DFT results

| compound | space group | case | method | remark | result | expt. |
|---|---|---|---|---|---|---|
| Ca3Rh4Sn4 | I-43m | - | DFT-r2SCAN | - | formation energy -0.69 eV per atom | - |
| chalcopyrite CuGaTe2 | - | (110) slab | DFT-r2SCAN | on (110), next to Ga and Te | barrier to splitting gaseous H2 in r2SCAN 1.083 eV; energy of H2's fragments side by side in r2SCAN 0.58 eV; transition-state energy for splitting H2 in r2SCAN 1.08 eV | - |
| pyrochlore Er2Mn2O7 | - | - | DFT-r2SCAN | - | density 7.77 g/cm³; energy above competing phases -88 meV/atom | - |
| Sc8Te | I4/mmm | (110) slab | DFT-r2SCAN | on the Sc2Te side of (110), with the saddle 0.32 eV below the gas | barrier to splitting gaseous NH3 in r2SCAN 0.00 eV | - |
| Bi2ZrO5 | Pnma | Fe_i | r2SCAN, against HSE06's band edges | - | defect's donor level, below the conduction-band bottom 0.03 eV; defect's deepest level, from the nearer band edge 0.58 eV | - |
| Ti2Ge3Si | C2221 | Ar_i | DFT-r2SCAN | - | change of the cell's net moment with one Ar atom added 0.00 μB | - |
| YHg | Pm-3m | (111) surface | r2SCAN+rVV10 | - | work function 3.49 eV | - |
| Mo3Fe3C | Fd-3m | - | DFT-r2SCAN | - | net magnetic moment 1.08 μB per atom | - |
| GaBP2 | I-42d | - | DFT-r2SCAN | - | net magnetic moment 0.00 μB per atom | - |
| Ba2Ni5Ge4 | C2/m | (001) slab | RPBE | - | adsorption energy of OH by RPBE -1.16 eV | - |
| vulcanite (CuTe) | - | - | DFT (LDA) | - | density 7.50 g/cm³; energy above competing phases 1 meV/atom; states at Fermi level 0.35 per eV per atom | density 7.09 g/cm³ (orthorhombic, 298 K) |
| Ti3VMo | P21/m | (10-2) surface | DFT-r2SCAN | - | surface energy 2.40 J/m² | - |
| pyrochlore Nd2Sn2O7 | - | - | DFT-r2SCAN | - | shear modulus 95 GPa; Young's modulus 242 GPa | - |
| Ag2GeS3 | Cmc21 | - | r2SCAN, of the electrons alone, at long wavelengths | - | refractive index 2.682; birefringence 0.154 | - |
| AlB2-type NbB2 | P6/mmm | (10-11) surface | the study of adsorption in BEEF-vdW (on RPBE's structures) | - | spread of the adsorption energy of H over BEEF-vdW's ensemble 0.07 eV | - |
| CrTiTe4 | C2/m | - | r2SCAN+rVV10 | - | exfoliation energy without the dispersion term 5.8 meV/Å² | - |